Computed values

## Sb₂S₃, sheet
DFT (PBE) results
mean electron effective mass: 0.21 electron masses

## tetragonal Sc₂AsPO₈ (I4̄m2)
DFT (PBEsol) results
remark: doubtful
mean electron effective mass: 0.91 electron masses

## trigonal AlGaI₆O₁₈ (P3)
r2SCAN meta-GGA results
mean electron effective mass: 0.83 electron masses

## orthorhombic Sn₄Si₃GeO₁₆ (Imm2)
r²SCAN+rVV10 results
mean electron effective mass: 0.29 electron masses